DFT results

| Crystal | Case | Method | Remark | ⁶³Cu anisotropic hyperfine constant b (A∥ = a + 2b) [MHz] |
|---|---|---|---|---|
| hafnon (HfSiO4) | Cu_Hf center, charge -1, spin 1, about C2v symmetry, nucleus: Cu with 6 O at 1.99 to 2.18 Å, part of the defect and with the most spin | r2SCAN on HSE06 geometries | transition-metal guests' couplings missed their lab check; the orbital term is left out, and may be large | 15.7 |